Simulation summary

Pb2GeO4 [P2_1/c, #14] was studied in DFT (r2SCAN), where its d_avg (Pb site to first-shell neighbours) equals 2.742 angstrom.

Pb7Si2C3 [Cm] was studied in DFT (r2SCAN), where its d_avg (Pb site to first-shell neighbours) equals 2.551 angstrom.